Simulation summary

Compound, Functional, Remark, Hopping rate per path in the easiest direction at 25 °C [s⁻¹], Hopping rate per path in the easiest direction at 100 °C [s⁻¹], Hopping rate per path in the easiest direction at 250 °C [s⁻¹], Hopping rate per path in the easiest direction at 400 °C [s⁻¹]
a single Mo adatom on two layers of pseudomorphic Ta on Mo(110), transition-state theory on PBEsol with r2SCAN+rVV10's prefactor, not checked against measurements; the added element's arrangement is assumed, 25000, 1e+06, 6.9e+07, 7.1e+08
single Co adatom on 1 ML pseudomorphic Ir/Ru(0001), transition-state theory on PBEsol with r2SCAN+rVV10's prefactor, not checked against measurements; the added element's arrangement is assumed, 1.9e+07, 2e+08, 2.9e+09, 1.3e+10
single iridium adatom on tungsten (110) subjected to 1.5% in-plane biaxial compression, transition-state theory on r2SCAN+rVV10, not checked against measurements, 6.9e-05, 0.13, 660, 76000
isolated Ir adatom on Ir(111) with in-surface In at a concentration of 1/4 ML, transition-state theory on PBEsol with r2SCAN+rVV10's prefactor, not checked against measurements; the added element's arrangement is assumed, 3.4e-06, 0.012, 120, 21000